Simulation summary

cubic CaHfIrZn(110) surface (space group F-43m, No. 216), t_film = 9.4 Å | RPBE | workfunction: 2.14 eV
orthorhombic HfV3(010) surface (space group Cmmm, No. 65), t_film = 9.2 Å | DFT-PBEsol | workfunction: 4.31 eV
B2 WMo(110) surface, t_film = 4.5 Å | DFT-PBE | workfunction: 4.46 eV
NaHg (space group Cmcm), (001) surface, 10.7 Å film | DFT (LDA) | workfunction: 3.16 eV
cubic tellurium (Te) (space group Pm-3m, No. 221), (111) facet, t_film = 3.6 Å | DFT (LDA) | workfunction: 4.25 eV; vs experimental value: Te (hexagonal, P3121): work function 4.95 eV
cubic Li2Pt3B(001) surface (space group P4332, No. 212), t_film = 10.1 Å | DFT (LDA) | workfunction: 4.59 eV
orthorhombic Ti2GaAl(110) surface (space group Pmmm, No. 47), t_film = 11.6 Å | DFT-PBE | workfunction: 4.27 eV
HfSn2TeS4Se, sheet | DFT-PBEsol (remark: doubtful) | workfunction: 5.45 eV
AlWMo (space group I4mm), (100) surface, 8.1 Å film | DFT-PBEsol | workfunction: 4.17 eV
tungsten disulfide (WS2), chlorine incorporated on the sulfur sublattice in a sheet, on 1 of 24 sublattice sites | RPBE (remark: doubtful) | workfunction: 3.83 eV
TaMoS4, sheet | DFT-PBEsol | workfunction: 5.98 eV
α-Zr (space group P63/mmc), (0001) surface, 15.4 Å film | DFT-PBEsol | workfunction: 4.33 eV; vs experimental value: Zr (P63/mmc): work function 4.1 eV (thermionic emission)
hexagonal CoAg(11-20) surface (space group P-6m2, No. 187), t_film = 9.2 Å | DFT (LDA) | workfunction: 4.65 eV
PtSSe, As substituting for S in a sheet, 25% As | optB88-vdW (remark: doubtful) | workfunction: 5.86 eV
Hf2ZrTiS8, neutral S vacancy (next to 1 Hf and 2 Ti) in a sheet, 36-atom cell | DFT-PBE | workfunction: 5.09 eV
orthorhombic WVS4 (space group Pmmn, No. 59), sheet, 1L nanosheet | rev-vdW-DF2 | workfunction: 6.03 eV